Calculated properties

formula; case; method; remark; result
clean GaN(10-10) surface; "surface Ga atom (bonded to 3 N, and to Cl of the adsorbate; 0.2 Å below the adsorbate-free surface's top heavy atom; one of 3 alike) beside reacted Si2Cl6 (split into Cl4Si2 (on Ga and N) and 2 × Cl (on Ga)), adsorption density 1.01 nm⁻²"; PBEsol ΔSCF on r2SCAN+rVV10 geometries; "its lab check passed, but had no case like this; other products may be lower"; Ga 2p3/2 relative binding energy (substrate line set to zero) 0.42 eV
hydroxylated β-Ga2O3(010) surface with 5.8 terminal and 5.8 bridging OH groups per nm²; "surface Ga atom (bonded to 5 O, and to O of the adsorbate; 1.7 Å below the adsorbate-free surface's top heavy atom) beside reacted HCOOH (split into CHO2 (on Ga) and H (on O)), adsorption density 0.73 nm⁻²"; r2SCAN ΔSCF on r2SCAN+rVV10 geometries; "its lab check passed, but had no case like this; other products may be lower"; "Ga 2p3/2 relative binding energy (substrate line set to zero) -0.02 eV; Ga 2p3/2 BE shift from the substrate line (initial-state part only) -0.26 eV; final-state (screening) contribution to the Ga 2p3/2 binding energy shift from the substrate line 0.24 eV"
hydroxylated wurtzite ZnO(0001) surface with 5.6 OH per nm² in bridge sites; "Ga atom (in C4H12GaN2; bonded to 2 N, and to 2 O of the surface) of the adsorbed product of the step O-H* + Ga(NMe2)3 → O-Ga(NMe2)2* + HNMe2, adsorption density 0.92 nm⁻²"; HSE06 ΔSCF on r2SCAN+rVV10 geometries; "not checked against measurements; the slab has an unscreened polarization field; the product may have lower forms"; core-level Ga 2p3/2 binding-energy shift (relative to Ga bonded to 3 N in gaseous Ga(NMe2)3) -3.06 eV
InGaZnO4 (amorphous, 6.9 surface OH per nm²); "surface Ga atom (bonded to 3 O, and to N of the adsorbate; 0.9 Å below the adsorbate-free surface's top heavy atom) beside the adsorbed product of the step O-H* + O-W(NtBu)2(NMe2)* → (O)2W(NtBu)2* + HNMe2 (earlier: W(NtBu)2(NMe2)2 binds at O-H and loses NMe2 as HNMe2), adsorption density 0.86 nm⁻²"; r2SCAN ΔSCF on r2SCAN+rVV10 geometries; "its lab check passed, but had no case like this; one small patch, and a learned potential made the glass; the surface is metastable, as it has a lower form; the product may have lower forms"; "Ga 2p3/2 relative binding energy (substrate line set to zero) 0.46 eV; Ga 2p3/2 BE shift from the substrate line (initial-state part only) 0.47 eV; final-state (screening) contribution to the Ga 2p3/2 binding energy shift from the substrate line -0.01 eV"
clean GaAs(110) surface; "surface Ga atom (bonded to 3 As, and to S of the adsorbate; 0.4 Å below the adsorbate-free surface's top heavy atom) beside intact adsorbed H2S, adsorption density 0.74 nm⁻²"; PBEsol ΔSCF on r2SCAN+rVV10 geometries; its lab check passed, but had no case like this; Ga 2p3/2 relative binding energy (substrate line set to zero) 0.12 eV
pristine platinum (111) substrate; "Ga atom (in C2H5Ga; bonded to C, and to 3 Pt of the surface) of reacted GaEt3 (split into C2H5Ga (on Pt) and 2 × C2H5 (on Pt)), adsorption density 0.94 nm⁻²"; r2SCAN ΔSCF on r2SCAN+rVV10 geometries; "not checked against measurements; other products may be lower"; "ΔBE(Ga 2p3/2) + Φ(adsorbate-free surface), relative to Ga coordinated to 3 C in gaseous GaEt3 -0.77 eV; initial-state part of the Ga 2p3/2 shift (relative to Ga bonded to 3 C in gaseous GaEt3, after adding the adsorbate-free surface's work function) 2.10 eV; final-state (screening) part of the Ga 2p3/2 shift (relative to Ga bonded to 3 C in gaseous GaEt3, after adding the adsorbate-free surface's work function) -2.87 eV"